trigonal ordered Sn3.5Ge1.5Pb (P3m1, trigonal) / MACE-MPA-0 (machine-learned potential) / E_form: 0.10 eV per atom
tetragonal LaSnPt2 (P4/mmm, tetragonal) / DFT (PBE) / volumetric mass density: 12.29 g/cm^3 / mean nearest-neighbour (NN) spacing: 3.055 Å / length of lattice vector a: 4.868 Å / c lattice constant: 3.693 Å / average nearest-neighbor distance at the 12-coordinate Pt site: 3.184 Å
monoclinic WMo6CrN8 (Pm, monoclinic), (001) in-plane biaxial strain of +2% / PET-OMat-S (machine-learned potential) / volume: 10.2 A^3/atom
tetragonal GeSi2 (I-4m2, tetragonal) / DFT (PBEsol) / orientationally averaged effective hole mass (harmonic average): 0.175 m0